{"formula": "hexagonal InAs", "sg": "P6₃mc", "case": "I3 stacking fault, also called T2, on the (0001) plane, repeated every 57 Å", "xc": "DFT-r2SCAN", "remark": "not checked against measurements; a shift away from the gap comes only from the repetition", "theoretical band gap narrowing [eV]": 0.007, "valence band edge relative to the perfect crystal's [eV]": -0.004, "conduction band edge relative to the perfect crystal's [eV]": -0.011}
{"formula": "ZnS", "sg": "F-43m", "case": "antiphase boundary on (110), after sliding sideways from the ideal structure, under 2% tensile biaxial strain in the plane, repeated every 30 Å", "xc": "HSE06 on r2SCAN geometries", "remark": "not checked against measurements", "theoretical band gap narrowing [eV]": 1.590, "valence band edge relative to the perfect crystal's [eV]": 1.366, "conduction band edge relative to the perfect crystal's [eV]": -0.224, "theoretical band gap without the fault [eV]": 3.118}
{"formula": "cubic AlSb", "sg": "F-43m", "case": "anti-phase boundary on the (110) plane, under 3% compressive strain along the plane's normal, counting the work against that constant stress, repeated every 30 Å", "xc": "HSE06 on r2SCAN geometries", "remark": "not checked against measurements", "theoretical band gap narrowing [eV]": 0.297, "valence band edge relative to the perfect crystal's [eV]": 0.239, "conduction band edge relative to the perfect crystal's [eV]": -0.058, "theoretical band gap without the fault [eV]": 1.508}
{"formula": "cubic GaN", "sg": "F-43m", "case": "anti-phase boundary on the (110) plane, after sliding sideways from the ideal structure, repeated every 30 Å", "xc": "HSE06 on r2SCAN geometries", "remark": "not checked against measurements", "theoretical band gap narrowing [eV]": 0.943, "valence band edge relative to the perfect crystal's [eV]": 0.922, "conduction band edge relative to the perfect crystal's [eV]": -0.022, "theoretical band gap without the fault [eV]": 3.017}
{"formula": "cubic GaP", "sg": "F-43m", "case": "(111) lamella of four hexagonal-stacked layers, both faces together, repeated every 50 Å", "xc": "DFT-r2SCAN", "remark": "not checked against measurements", "theoretical band gap narrowing [eV]": 0.053, "valence band edge relative to the perfect crystal's [eV]": 0.047, "conduction band edge relative to the perfect crystal's [eV]": -0.006}
{"formula": "InN", "sg": "P63mc", "case": "I2 stacking fault on (0001), under 3% tensile strain along the plane's normal, counting the work against that constant stress, repeated every 47 Å", "xc": "TASK on r2SCAN geometries", "remark": "not checked against measurements", "theoretical band gap narrowing [eV]": 0.056, "valence band edge relative to the perfect crystal's [eV]": 0.029, "conduction band edge relative to the perfect crystal's [eV]": -0.027}
{"formula": "hexagonal Ge", "sg": "P6₃/mmc", "case": "extrinsic (extra-plane) stacking fault on (0001), repeated every 56 Å", "xc": "TASK on r2SCAN geometries", "remark": "not checked against measurements; a shift away from the gap comes only from the repetition", "theoretical band gap narrowing [eV]": -0.029, "valence band edge relative to the perfect crystal's [eV]": -0.021, "conduction band edge relative to the perfect crystal's [eV]": 0.008}
{"formula": "BN", "sg": "F-43m", "case": "coherent twin boundary on (111), a rotation twin, under 2% compressive biaxial strain in the plane, repeated every 36 Å", "xc": "TASK on r2SCAN geometries", "remark": "not checked against measurements; a shift away from the gap comes only from the repetition", "theoretical band gap narrowing [eV]": -0.050, "valence band edge relative to the perfect crystal's [eV]": 0.014, "conduction band edge relative to the perfect crystal's [eV]": 0.064}
{"formula": "cubic BAs", "sg": "F-43m", "case": "intrinsic stacking fault (ISF) on (111), repeated every 47 Å", "xc": "DFT-r2SCAN", "remark": "not checked against measurements; a shift away from the gap comes only from the repetition", "theoretical band gap narrowing [eV]": 0.016, "valence band edge relative to the perfect crystal's [eV]": 0.045, "conduction band edge relative to the perfect crystal's [eV]": 0.029}
{"formula": "hexagonal BeO", "sg": "P6₃mc", "case": "(11-20) inversion domain boundary with the IDB* structure, repeated every 30 Å", "xc": "TASK on r2SCAN geometries", "remark": "not checked against measurements; a shift away from the gap comes only from the repetition", "theoretical band gap narrowing [eV]": 0.057, "valence band edge relative to the perfect crystal's [eV]": 0.058, "conduction band edge relative to the perfect crystal's [eV]": 0.001}
{"formula": "cubic SiC", "sg": "F-43m", "case": "anti-phase boundary on the (110) plane, after sliding sideways from the ideal structure, under 3% tensile strain along the plane's normal, counting the work against that constant stress, repeated every 30 Å", "xc": "TASK on r2SCAN geometries", "remark": "not checked against measurements; a shift away from the gap comes only from the repetition; not converged with the faults' spacing", "theoretical band gap narrowing [eV]": 0.715, "valence band edge relative to the perfect crystal's [eV]": 0.751, "conduction band edge relative to the perfect crystal's [eV]": 0.037}
{"formula": "cubic ZnTe", "sg": "F-43m", "case": "intrinsic stacking fault (ISF) on (111), repeated every 49 Å", "xc": "TASK on r2SCAN geometries", "remark": "not checked against measurements; a shift away from the gap comes only from the repetition", "theoretical band gap narrowing [eV]": -0.001, "valence band edge relative to the perfect crystal's [eV]": 0.007, "conduction band edge relative to the perfect crystal's [eV]": 0.008}
{"formula": "cubic GaAs", "sg": "F-43m", "case": "intrinsic stacking fault (ISF) on (111), under 2% compressive biaxial strain in the plane, repeated every 46 Å", "xc": "HSE06 on r2SCAN geometries", "remark": "not checked against measurements; a shift away from the gap comes only from the repetition", "theoretical band gap narrowing [eV]": 0.016, "valence band edge relative to the perfect crystal's [eV]": 0.024, "conduction band edge relative to the perfect crystal's [eV]": 0.008}
{"formula": "hexagonal ZnO", "sg": "P6₃mc", "case": "(10-10) inversion domain boundary with the IDB* structure, under 3% compressive strain along the plane's normal, counting the work against that constant stress, repeated every 30 Å", "xc": "HSE06 on r2SCAN geometries", "remark": "not checked against measurements; a shift away from the gap comes only from the repetition", "theoretical band gap narrowing [eV]": -0.009, "valence band edge relative to the perfect crystal's [eV]": 0.004, "conduction band edge relative to the perfect crystal's [eV]": 0.014}
{"formula": "cubic InP", "sg": "F-43m", "case": "coherent twin boundary with (111) as the twin plane, a rotation twin, under 3% compressive strain along the plane's normal, counting the work against that constant stress, repeated every 36 Å", "xc": "DFT-r2SCAN", "remark": "not checked against measurements; a shift away from the gap comes only from the repetition", "theoretical band gap narrowing [eV]": -0.018, "valence band edge relative to the perfect crystal's [eV]": -0.006, "conduction band edge relative to the perfect crystal's [eV]": 0.012}
{"formula": "cubic Si", "sg": "Fd-3m", "case": "(111) lamella of four hexagonal-stacked layers, both faces together, repeated every 50 Å", "xc": "DFT-r2SCAN", "remark": "not checked against measurements; a shift away from the gap comes only from the repetition", "theoretical band gap narrowing [eV]": 0.093, "valence band edge relative to the perfect crystal's [eV]": 0.134, "conduction band edge relative to the perfect crystal's [eV]": 0.040}